Computed values

tetragonal V2Re [I4/mmm, No. 139] / r2SCAN / resistivity times mean free path along worst axis 11.3 ×10⁻¹⁶ Ω m²
monoclinic Sr12Au5N2 [C2/m, No. 12] / r2SCAN / resistivity times mean free path along worst axis 77.7 ×10⁻¹⁶ Ω m²
monoclinic Cu3GeCl2F6 [C2/m, No. 12] / r²SCAN+U / resistivity times mean free path along worst axis 357 ×10⁻¹⁶ Ω m² / spin polarisation of current -100 %
LaYPt4Sn2 [P-6m2] / r2SCAN / resistivity times mean free path along worst axis 26.0 ×10⁻¹⁶ Ω m²
orthorhombic SrMgAg2Ge [Imm2, No. 44] / r2SCAN / resistivity times mean free path along worst axis 33.8 ×10⁻¹⁶ Ω m²
tetragonal Pd4AgAu4 [I4/mmm, No. 139] / r2SCAN / resistivity times mean free path along worst axis 11.6 ×10⁻¹⁶ Ω m²
SrGa2Si2 [P-3m1] / r2SCAN / resistivity times mean free path along worst axis 61.8 ×10⁻¹⁶ Ω m²
monoclinic Sc6GeSb2Te3 [C2/m, No. 12] / r2SCAN / resistivity times mean free path along worst axis 27.1 ×10⁻¹⁶ Ω m²